Simulation summary

At the r2SCAN+rVV10 shifted to the HSE06 gap level, C20H10N4O2 in P-1 shows a direct absorption at 589 nm of 10 per μm.
According to r2SCAN + spin-orbit coupling, Fe3Al in Immm has an orbital moments (spins along a, Al) of -0.003 μB and an orbital moments (spins along b, Al) of -0.001 μB.
At the r²SCAN level, ordered Ba0.5Sr0.5V2N4 in P-31m shows a rms displacement along one axis at 298 K (Ba) of 0.088 Å, a rms displacement along one axis at 298 K (Sr) of 0.092 Å, a rms displacement along one axis at 298 K (V) of 0.065 Å and a rms displacement along one axis at 298 K (N) of 0.088 Å.
According to r²SCAN, the 193Ir Mössbauer resonance in Sr2Rh3IrSb4 in P-4m2 has a quadrupole splitting (Ir) of -0.79 mm/s, a field gradient Vzz (Ir) of -5.11 ×10²¹ V/m² and a field gradient's asymmetry (Ir) of 0.00.
According to r2SCAN + spin-orbit coupling, Ba4VN4 in P-1 (remark: The undoped crystal's own electrons and holes change the coefficient by 10 μV/K or more up to 10¹⁹ per cm³ at 300 K, up to 10²⁰ at 600 K and up to 10²⁰ at 900 K, and the second set's often at heavier doping and lower temperature too. Those values, of which some even have their sign reversed, hang on the gap, and on giving electrons and holes the same relaxation time. r2SCAN usually makes a gap too narrow. HSE06 gives these bands a gap of 0.36 eV) has a undoped Seebeck coefficient (900 K) of -11 μV/K.
At the r2SCAN+rVV10 level, Al(110)/ML InSe shows a change of vacuum level on adding the sheet of 0.268 eV.
At the r2SCAN+U+rVV10 level, MnAsF2 in P21/m shows an electron mass (along b) of 0.17 m_e.
At the r2SCAN+rVV10 level, GaAlS3 in Cmc21 shows a rms displacement along one axis at 0 K (Ga) of 0.043 Å, a rms displacement along one axis at 0 K (Al) of 0.053 Å and a rms displacement along one axis at 0 K (S) of 0.050 Å.
According to r²SCAN, SrAuGa2Sn in Imm2 has a quadrupole coupling size (Au) of 157 MHz and a highest NQR line (Au) of 84.0 MHz.
According to r2SCAN + spin-orbit coupling, Mn2ZnIn in P4/mmm has an orbital moments (spins along c, Mn) of 0.009 μB and an orbital moments (spins along a, Mn) of 0.009 μB.
At the r²SCAN level, V6SiC4 in Cmcm shows a least unscreened plasma energy over polarisations of 2.18 eV, a lowest plasmon of 23.35 eV and a width of hyperbolic range of 0.00 eV.
At the r2SCAN+rVV10 with HSE06 band edges level, a R3m Sb2TeSe2(0001)/P-3m1 PtS2(0001) heterostructure (remark: this method missed its lab check) shows a valence offset (film less substrate) of 0.52 eV and a conduction offset (film less substrate) of -0.35 eV.
At the r2SCAN + spin-orbit coupling level, free carriers (electrons) in YNb3S6 in P63/mcm (remark: The undoped crystal's own electrons and holes change the coefficient by 10 μV/K or more up to 10¹⁸ per cm³ at 600 K and up to 10¹⁹ at 900 K, and the second set's often at heavier doping and lower temperature too. Those values hang on the gap, and on giving electrons and holes the same relaxation time. r2SCAN usually makes a gap too narrow. HSE06 gives these bands a gap of 0.85 eV) shows a Seebeck coefficient at 900 K (doping 1e+18 per cm³) of -86 μV/K and a Seebeck coefficient at 900 K (doping 1e+21 per cm³) of -96 μV/K.
According to r2SCAN+rVV10, C9H21AuBr5P in Cc has a field gradient Vzz (Au) of 16.3 ×10²¹ V/m², a field gradient's asymmetry (Au) of 0.12, a quadrupole coupling size (Au) of 215 MHz and a highest NQR line (Au) of 108 MHz.
At the r²SCAN level, a Sc5Pb3/AlN(0001) Schottky junction shows an interface energy of 1.23 J/m².
At the HSE06 + spin-orbit coupling level, free carriers (electrons) in LaAuSb2 in P4/nmm shows a Seebeck coefficient at 600 K (doping 1e+18 per cm³) of -21 μV/K, a Seebeck coefficient at 600 K (doping 1e+19 per cm³) of -21 μV/K, a Seebeck coefficient at 600 K (doping 1e+20 per cm³) of -19 μV/K and a Seebeck coefficient at 600 K (doping 1e+21 per cm³) of -7 μV/K.